compound; system; method; remark; result
non-crystalline In–Ga–Zn oxide with [In]:[Ga]:[Zn] = 3:1:1; "In atom (bonded to 5 O; 3.43 Å from the defect) at an O vacancy holding one H (charge -1; as H on metal; the missing O was bonded to 2 In and 1 Ga; nearest metals In at 2.0 Å, Ga at 2.2 Å, In at 2.3 Å, In at 3.4 Å and Ga at 3.6 Å)"; HSE06 on r2SCAN geometries; "such values missed their lab check, which had only other elements; a learned potential made the glass; metals trap two of the electrons, and in HSE06 such forms are almost never as stable as charge +1"; nuclear quadrupole interaction constant C_Q(¹¹⁵In) 235 MHz
hexacoordinate site on the (100) face of ScF₃; reaction Sc* + 3 F* + HI(g) → Sc vacancy + ScF2I(g) + HF(g) at a top Sc atom (originally bonded to 6 F), 1.62 nm² cell; r2SCAN+rVV10; "this method missed its lab check on which materials etch; includes a rearrangement of the surface; the vacancy's form may be peculiar to r2SCAN+rVV10"; overall ΔE per removed atom 4.73 eV
CdTe; In_Cd-Cl_Te, charge 0, atom: In with 3 Te at 3.10 Å and 1 Cl at 3.31 Å, part of the defect; HSE06 ΔSCF on r2SCAN geometries; such values missed their lab check, which had only other elements; In 3d binding energy minus that of indium substituting for cadmium in charge state +1 -1.33 eV
gaseous SbCl2(NEt2); name: dichloro(diethylamido)antimony; G0W0@ωB97X-D3(BJ)//ωB97X-D3(BJ); not checked against measurements; "E_B of occupied level 2 (numbered from the HOMO, degenerate levels grouped) 10.1 eV; E_B of occupied level 3 (numbered from the HOMO, degenerate levels grouped) 11.1 eV; E_B of occupied level 4 (numbered from the HOMO, degenerate levels grouped) 11.5 eV; E_B of occupied level 5 (numbered from the HOMO, degenerate levels grouped) 12.0 eV; E_B of occupied level 6 (numbered from the HOMO, degenerate levels grouped) 12.6 eV; E_B of occupied level 7 (numbered from the HOMO, degenerate levels grouped) 12.7 eV"
cubic ZnS; Asᵢ; DFT-HSE06; "a lower state may be missing; the host's gap may be too narrow; this method missed its lab check"; "E(1+/0) - E_VBM 1.82 eV; E_CBM - E(1+/0) 1.55 eV; E(0/1−) - E_VBM 2.13 eV; E_CBM - E(0/1−) 1.25 eV"
the reaction Ru(Me-amd)2(CO)2* → Ru(Me-amd)(CO)2* + Me-amd* on Al-terminated RuAl(100) precovered with 2.5 CH3 per nm²; 1.61 nm² cell, Me-amd: N,N'-dimethylacetamidinate; RPBE//rev-vdW-DF2; "the barrier may be far too high, as the path may not begin at the reactant's lowest pose; the clean surface was searched harder than the layer; DFT didn't follow the whole path; the clean surface's value is doubtful; it binds differently on the clean surface"; transition-state energy relative to that on the clean surface, both referenced to the gas phase -0.34 eV
beta-Si₃N₄; Taᵢ, net spin 0 μB at charge -1 and 1 μB at charge -2, in a metastable form at charge -1; DFT-r2SCAN; "one charge is never the lowest (negative U); a lower electronic state was found; the same atoms are lower as another defect; such values missed their lab check"; "emission FWHM at 0 K for electron capture in charge state -1 0.48 eV; emission bandwidth at 0 K for hole capture by a center of charge -2 0.49 eV"
a 6-layer stack of WS2 in AbA BcB CaC AbA CaC BcB stacking; sites lettered from the bottom, anions in capitals; HSE06 on r2SCAN+rVV10 geometries; not checked against measurements; theoretical bandgap energy 1.6 eV
low-cristobalite SiO₂(101) (single-silanol coverage: 4.9 nm⁻²); "band of the bend of OH bonded to Hf (mixed with the Hf-O stretch of OH bonded to Hf; torsion of OH bonded to Si; the lower in wavenumber of 2 such; one mode per cell) at the reacting site before the step O-HfCl(OH)2* + H2O → O-Hf(OH)3* + HCl (earlier: HfCl4 binds at O-H and loses Cl as HCl, then H2O replaces the grafted group's Cl with OH, releasing HCl (twice)), 1.6 nm² cell"; r2SCAN+rVV10; such values missed their lab check in r2SCAN+rVV10; "wave number (harmonic) 512 cm⁻¹; harmonic frequency of the deuterated isotopologue (D replacing H) 400 cm⁻¹"
non-crystalline In–Ga–Zn oxide with [In]:[Ga]:[Zn] = 1:1:2; "O atom (bonded to 1 In, 1 Ga and 1 Zn; 3.75 Å from the defect) at interstitial H (charge -1; as H on metal; nearest metals Ga at 1.7 Å, Zn at 1.8 Å, Zn at 2.3 Å, Ga at 2.4 Å and Ga at 3.5 Å)"; DFT-r2SCAN; "such values missed their lab check; a learned potential made the glass; usually not the lowest form at this charge"; "¹⁷O quadrupolar coupling constant C_Q 4.66 MHz; quadrupole asymmetry parameter η 0.57"
reactant complex of the protolysis reaction WOF₄ + CH₃CH(CH₃)OH → WO(CH₃CH(CH₃)O)F₃ + HF in the gas phase; singlet; PW6B95-D3(BJ)//ωB97X-D3(BJ); not checked against measurements; H(298 K) − ΣH(free reactants, 298 K) -89.6 kJ/mol
the aqueous cleavage of the Ge-O bond of Ge(GeH3)2(OH)-OGeH3 (a cluster model of germanium's native oxide) by HF with H3O⁺; 3 further explicit waters, etchant at 1 mol/L, its parts already together, an alternative to the lowest path found, associative path; PBE0-D3(BJ)/SMD//B3LYP-D4; this method missed its lab check; ΔG‡ at 25 °C (maximum rise in G from the reactants or any prior minimum) 21.3 kJ/mol